c-BP(331) surface by r2SCAN+rVV10 (remark: may be polar) -> surface energy per unit area 2.64 J/m²
cubic TiTaRe2(110) surface (No. 225) by r2SCAN+rVV10 -> surface energy per unit area 3.63 J/m²
tetragonal Sr3CaTi4O12(001) surface (No. 123) by r2SCAN meta-GGA -> surface energy per unit area 1.21 J/m²
orthorhombic Ti3N2(105) surface (No. 71) by r2SCAN meta-GGA -> surface energy per unit area 2.14 J/m²
ScNb2Al4 (I4/mmm), (321) surface by r2SCAN meta-GGA -> surface energy per unit area 2.04 J/m²
monoclinic Li2PdO3(10-1) surface (No. 12) by r2SCAN+rVV10 -> surface energy per unit area 1.50 J/m²
hexagonal Zr2NiAs2(10-12) surface (No. 194), no spin by r2SCAN+rVV10 -> surface energy per unit area 1.73 J/m²
tetragonal Sr2RuNbO6(110) surface (No. 87) by r2SCAN meta-GGA -> surface energy per unit area 1.31 J/m²
cubic Hf3NbO(211) surface (No. 221) by r2SCAN meta-GGA -> surface energy per unit area 2.13 J/m²
SrMg7Cd24Te32 (Fmm2), (110) surface by r2SCAN meta-GGA -> surface energy per unit area 0.71 J/m²
Sc4BiS2 (Cmcm), (131) surface by r2SCAN meta-GGA -> surface energy per unit area 0.90 J/m²
Ta3Se4 (P63/m), (10-10) surface by r2SCAN+rVV10 -> surface energy per unit area 0.80 J/m²
orthorhombic Y2Ni9Ga(010) surface (No. 65) by r2SCAN meta-GGA -> surface energy per unit area 1.93 J/m²
Na8Tl7Ni8SbF48 (P3), (01-11) surface by r2SCAN meta-GGA -> surface energy per unit area 0.42 J/m²
Pb5Bi3 (I4/mcm), (001) surface by r2SCAN+rVV10 -> surface energy per unit area 0.49 J/m²
laitakarite (Bi4Se3), (0001)-oriented surface by optB86b-vdW -> surface energy per unit area 0.24 J/m²
tetragonal Cu2GaBSe4(102) surface (No. 82) by r2SCAN meta-GGA -> surface energy per unit area 0.42 J/m²
hexagonal Sc3SnN2(10-12) surface (No. 194) by r2SCAN meta-GGA -> surface energy per unit area 1.48 J/m²
triclinic Ag16Cu8IrP7Se32(001) surface (No. 1) by r2SCAN meta-GGA -> surface energy per unit area 0.27 J/m²
orthorhombic Hf2Ni3Si4(101) surface (No. 64), no spin by r2SCAN meta-GGA -> surface energy per unit area 1.80 J/m²
monoclinic La2MgGeO6(11-2) surface (No. 14) by r2SCAN meta-GGA -> surface energy per unit area 1.27 J/m²
tetragonal Ti2CN(110) surface (No. 123) by r2SCAN meta-GGA -> surface energy per unit area 1.56 J/m²
orthorhombic TaVNi(213) surface (No. 38), no spin by r2SCAN meta-GGA -> surface energy per unit area 2.88 J/m²
orthorhombic Ba5Rh14B10(111) surface (No. 69) by r2SCAN meta-GGA -> surface energy per unit area 1.26 J/m²